DFT results

monoclinic Al₅Ga (C2) | hybrid DFT (HSE06) (remark: doubtful: the cell and its end members may not have kept one structure) | mixing energy relative to Ga and Al in the R3̄m structure: -26.73 meV atom⁻¹
RuCu5 (R32) | PET-OMAD-S (machine-learned potential) | lowest q = 0 optical phonon frequency ν_opt (minus sign if imaginary): 106.8 1/cm